{"formula": "wurtzite AlN", "sg": "P63mc", "case": "+1.5% biaxial strain in the (0001) plane", "xc": "PBEsol", "mean electron effective mass [m_e]": 0.29}
{"formula": "NaCaAs", "sg": "P4/nmm", "xc": "PBEsol", "mean electron effective mass [m_e]": 0.19}